First-principles data

| compound | symmetry | theory | result |
|---|---|---|---|
| ClCs2F3Pd | Amm2, no. 38 | r2SCAN | formation energy -2.20 eV/atom |
| AuGa2La | Cmcm, no. 63 | r²SCAN+rVV10 | net magnetic moment 0.00 μB/atom |
| BaNiF6 | R-3m | HSE06 | computed least direct gap 4.06 eV |
| Br12Hg5Te2 | P1, no. 1 | HSE06 | computed band gap 2.34 eV |